* TiTaN2 (I41/amd, #141), Cd_i diffusion, ordered alloy: r2SCAN QTAIM charge of Cd in the ground-state configuration 1.07 e, Cd magnetic moment in the lowest-energy configuration 0 Bohr magnetons, ground-state relaxation volume 29.0 Å3, shortest Cd-N distance in the lowest-energy state 2.13 Å, shortest Cd-Ti distance in the lowest-energy state 2.54 Å
* wurtzite gallium mononitride (P63mc, #186), Li–Cd complex (Li_i–Cd_Ga), charge 0, atom: Cd with 4 N at 2.13 to 2.25 Å and 1 Li at 2.40 Å, part of the defect: r2SCAN ground-state Bader charge of Cd 0.95 e
* W (Im-3m), Cd on W's site: r2SCAN q_Bader(Cd) -0.13 e, local magnetic moment on Cd 0 Bohr magnetons, relaxation volume ΔV_rel 2.8 Å3, shortest Cd-W interatomic distance 2.80 Å
* molybdenum mononitride (MoN) (Pnma, #62), Cd_i diffusion, cell edges ordered b < c < a: r2SCAN Bader atomic charge of cadmium in the transition-state configuration 0.74 e, local magnetic moment on Cd in the transition state 0 Bohr magnetons, saddle-point relaxation volume 34.8 Å3, d_min(Cd-N) at the TS 2.09 Å, d_min(Cd-Mo) at the TS 2.53 Å
* Mo3Si (Pm-3n), Cd migration by the vacancy mechanism, on Mo's site, paired with a vacancy of Mo: r2SCAN Bader atomic charge of cadmium in the transition-state configuration -0.03 e, local magnetic moment on Cd in the transition state 0 Bohr magnetons, saddle-point relaxation volume 3.0 Å3, d_min(Cd-Mo) at the TS 2.63 Å, d_min(Cd-Si) at the TS 2.65 Å
* elemental tantalum (Ta) (Im-3m, #229), vacancy-mediated Cd diffusion, occupying the Ta lattice site, associated with a missing Ta atom: r2SCAN Bader atomic charge of cadmium in the transition-state configuration -0.80 e, local magnetic moment on Cd in the transition state 0 Bohr magnetons, saddle-point relaxation volume -5.8 Å3, d_min(Cd-Ta) at the TS 2.87 Å
* titanium(III) nitride (TiN) (Fm-3m, #225), Cd substituting for Ti (Cd_Ti): r2SCAN q_Bader(Cd) 1.11 e, local magnetic moment on Cd 0 Bohr magnetons, shortest Cd-N interatomic distance 2.24 Å